Task: estimate the ωB97M-V with measured sublimation enthalpies and rev-vdW-DF2's formation energy of the solid result for the reaction 2 Ru(Me-amd)2(CO)2(g) + 6 SiH3Cl(g) → Ru2Si3(s) + 4 CH3NCCH2(g) + 3 SiCl2(g) + 4 HCN(g) + 4 CO(g) + 15 H2(g) (Me-amd: N,N'-dimethylacetamidinate) (remark: this method missed its lab check).
Answer: Δ$_r$H(298 K) 14.31 eV

Q: What does ωB97M-V with measured sublimation enthalpies and rev-vdW-DF2's formation energy of the solid give for the reaction of TaBr$_5$(g) with 9/2 SiH$_2$Cl$_2$(g) to give TaSi$_2$(s), 5/2 SiBr$_2$(g) and 9 HCl(g) (remark: this method missed its lab check)?
A: The Δ$_r$H(298 K) is 8.30 eV.

Task: estimate the ωB97M-V with measured sublimation enthalpies and rev-vdW-DF2's formation energy of the solid result for the reaction CoH(PF3)4(g) + 2 SiH2I2(g) → CoSi2(s) + 4 PF3(g) + 1/2 H2(g) + 4 HI(g) (remark: this method missed its lab check).
Answer: Δ$_r$H(298 K) 1.62 eV

Task: estimate the ωB97M(2) with measured sublimation enthalpies and rev-vdW-DF2's formation energy of the solid result for the reaction 5 Ti(CH3)Cl3(g) + 24 SiH2Cl2(g) → Ti5Si3(s) + 21 SiHCl3(g) + 11 H2(g) + 5 CH4(g) (remark: the same calculation in ωB97M-V missed its lab check).
Answer: Δ$_r$H(298 K) -7.39 eV